DFT results

| compound | case | method | remark | spin-up minus spin-down s-electron count in the atomic PAW sphere [electrons] | on-site p spin magnetisation within the PAW radius [electrons] | l = 2 spin population in the atom's PAW augmentation sphere [electrons] |
|---|---|---|---|---|---|---|
| InGaZnO4 (amorphous) | Zn atom (neighbours O at 1.91, 1.93 and 1.95 Å; nearest metal In at 2.92 Å; 2.03 Å from the defect) at an O vacancy (charge +1; the missing O was bonded to 1 In and 3 Zn; nearest metals Zn at 2.0 Å, In at 2.1 Å, Zn at 2.2 Å, Zn at 2.5 Å and Zn at 3.4 Å) | HSE06 on r²SCAN geometries | a learned potential made the glass; it may ionize in a larger cell; this form is never the stable one in HSE06 | 0.011 | 0.010 | 0.005 |
| amorphous In-Zn oxide (In:Zn = 1:3) | Zn atom (neighbours O at 1.92, 1.93 and 2.03 Å; nearest metal Zn at 2.59 Å; 1.8 Å from the defect) with the most spin in its sphere at an O vacancy (charge +1; the missing O was bonded to 2 In and 2 Zn; nearest metals Zn at 1.8 Å, Zn at 2.3 Å, In at 2.4 Å, In at 2.6 Å and Zn at 2.8 Å) | r²SCAN | a learned potential made the glass; it may ionize in a larger cell; this form is never the stable one in HSE06 | 0.069 | 0.055 | -0.005 |
| a-In–Ga–Zn–O with cation ratio In:Ga:Zn = 1:3:6 | Ga atom (neighbours O at 1.85, 1.88 and 1.90 Å; nearest metal In at 3.06 Å; 2.57 Å from the defect) with the most spin in its sphere at an O vacancy holding one H (charge 0; as H on metal; the missing O was bonded to 2 In, 1 Ga and 1 Zn; nearest metals In at 1.9 Å, Zn at 2.0 Å, Ga at 2.6 Å, In at 2.6 Å and Zn at 3.0 Å) | HSE06 on r²SCAN geometries | a learned potential made the glass; this form is never the stable one in HSE06 | 0.140 | 0.121 | 0.006 |
| gallium zinc oxide (amorphous, 5 Ga per 1 Zn) | Ga atom (neighbours O at 1.90, 1.91, 1.94 and 1.95 Å; nearest metal Ga at 2.66 Å; 2.36 Å from the defect) at an O vacancy (charge +1; the missing O was bonded to 3 Ga; nearest metals Ga at 1.9 Å, Ga at 2.1 Å, Ga at 2.4 Å, Ga at 2.4 Å and Ga at 3.2 Å) | r²SCAN | a learned potential made the glass; this form is never the stable one in HSE06 | 0.050 | 0.059 | 0.018 |